binary-encounter-Bethe (BEB) theory on G0W0 levels//ωB97X-D3(BJ) predicts that gaseous Ga(C5Me5)Me2 (name: dimethyl(pentamethylcyclopentadienyl)gallium) (remark: not checked against measurements) has a k_ion (Maxwellian electrons, k_BT = 2 eV) of 1.7e-15 m³/s, a k_ion (Maxwellian electrons, k_BT = 3 eV) of 1e-14 m³/s, a k_ion (Maxwellian electrons, k_BT = 5 eV) of 5.7e-14 m³/s and a k_ion (Maxwellian electrons, k_BT = 10 eV) of 2.7e-13 m³/s.
optB88-vdW//rev-vdW-DF2 predicts that the surface step TiF₄* + SiI₃* → TiF₃* + SiFI₃* at the (131) surface of C54-phase TiSi₂ with mixed Si/Ti termination (axes a < b < c) (remark: this method puts whole depositions too far uphill; an adsorbate has partly split; close to its periodic image, so may depend on the cell's size) has a reaction energy for separately adsorbed reactants and products of 0.19 eV.
r²SCAN+rVV10 predicts that the etch reaction CuCl(s) + en(g) → CuCl(en)(g) (en = ethylenediamine) of CuCl(s) (F-43m) has a net reaction energy per atom removed of 0.44 eV.
HSE06-D3(BJ) on r²SCAN+rVV10 geometries gives a bilayer of α-In2Se3-type In2S3 (fourfold side down) on α-In2Se3-type In2S3 (fourfold side up) midway between AcBbA BcCaB and AcBbA CaAbC stacking (under a vertical pressure of 4 GPa, sites lettered from the bottom, anions in capitals) (remark: not checked against measurements; a layer's own planes slip at some shifts, so it may keep its form only by symmetry; sensitive to the layer spacing, which this method didn't relax) an energy (enthalpy) relative to AcBbA BcCaB stacking of 70.23 meV per unit cell.
r²SCAN on HSE06 geometries gives the Se–Sn complex (Se_Si–Sn_Si) in c-silicon (charge +1, spin 1/2, about C3v symmetry, nucleus: Se with 3 Si at 2.51 Å and 1 Sn at 2.71 Å, part of the defect, 2.51 Å from the atom with the most spin) (remark: probably depends on the cell's size; the isotropic part lacks core polarization; in a test radical the isotropic part was over 25% off the all-electron value) an A_iso(⁷⁷Se) of 1538 MHz and an anisotropic ⁷⁷Se hyperfine coupling constant b (A∥ = a + 2b) of 9.37 MHz.
r²SCAN predicts that an O atom (bonded to 2 In and 1 Ga; to 3 In and 1 Ga without the defect; 2.79 Å from the defect) at an O vacancy (charge +2; the missing O was bonded to 2 In and 1 Ga; nearest metals In at 2.1 Å, Ga at 2.2 Å, In at 2.5 Å, In at 2.9 Å and In at 3.1 Å) in amorphous indium-gallium oxide (1:2 In:Ga) (remark: not checked against measurements; a learned potential made the glass; includes a lasting rearrangement of the glass; without the cell's charged background, about 0.2 eV higher per unit of positive charge; with the core hole its sign may differ) has an initial-state O 1s core-level shift (CLS) from the mean O binding energy in the defect-free film of 0.04 eV and an initial-state contribution to the O 1s binding energy shift, referenced to the same atom with no defect present of -0.15 eV.
HSE predicts that a substitutional Re impurity at the Ga site (Re_Ga) in α-gallium(III) nitride (charge +3, spin 1/2, about Cs symmetry, nucleus: Ga with 4 N at 1.91 to 2.09 Å, 3.29 Å from the atom with the most spin) (remark: the isotropic part lacks core polarization) has a ⁶⁹Ga isotropic hyperfine coupling of 6.23 MHz and a ⁶⁹Ga anisotropic hyperfine parameter b (A∥ = a + 2b) of 0.51 MHz.
a mean-field microkinetic model on rev-vdW-DF2 (worse than guessing on published processes) gives Zr(N(CH₃)₂)4/Si₃H₈ thermal ALD of ZrSi₂ on the Si-terminated ZrSi₂(021) surface (axes c < a < b) (doses: 10 Pa for 2 s then 100 Pa for 10 s, with 5 s purges) (remark: this model missed its lab check; growth from the precursor alone may be false; the model has no sink for the precursor's carbon, so any that stays limits growth; no growth of ZrSi2, with solid C favoured; that may be false, as this functional puts deposition too far uphill; the precursor alone deposits more if its residues can form a compound; not yet steady) a net Si gain per ALD cycle at a substrate temperature of 300 °C of 0.29 atoms/nm² and a net Zr gain per ALD cycle at a substrate temperature of 300 °C of 0.15 atoms/nm².
binary-encounter-Bethe (BEB) theory on G0W0 levels//ωB97X-D3(BJ) predicts that gaseous AuCl(CNMe) (name: chloro(methyl isocyanide)gold) (remark: not checked against measurements) has a total electron-impact ionization cross section Q_ion(10 eV) of 0.154 Å², a total electron-impact ionization cross section Q_ion(12 eV) of 1.13 Å², a total electron-impact ionization cross section Q_ion(15 eV) of 3.36 Å², a total electron-impact ionization cross section Q_ion(20 eV) of 6.93 Å², a total electron-impact ionization cross section Q_ion(30 eV) of 12.0 Å² and a total electron-impact ionization cross section Q_ion(50 eV) of 16.1 Å².
harmonic transition-state theory on RPBE//rev-vdW-DF2 gives the reaction Ir(MeCp)(chd)* → Ir(chd)* + (MeCp)* on Ir(111) precovered with 5.6 NH per nm² (1.61 nm² cell, chd: 1,3-cyclohexadiene) (remark: the layer has a lower arrangement that the search missed; the search may have missed a lower arrangement of the layer; DFT didn't follow the whole path; may be too fast, as any rise to the separated fragments isn't counted) a log₁₀ of the reaction probability per gas-surface collision at 300 °C, without blocking by the layer of -26.7.
r²SCAN gives O trapped at a vacancy of C in TiC (Fm-3m) (O next to 6 Ti) (remark: not checked against measurements) an E_b of interstitial O to the vacancy (no ZPE, E_b > 0 for attraction) of 4.19 eV and a ZPE-corrected binding energy of interstitial oxygen to the vacancy (positive for attraction) of 4.19 eV.
r²SCAN on PBEsol geometries gives tin atoms randomly occupying ruthenium lattice sites in ruthenium metal (Ru) (P6₃/mmc) (defect-to-lattice-site ratio 6.2:100) a Fermi-level DOS per atom of 0.79 states/(eV atom).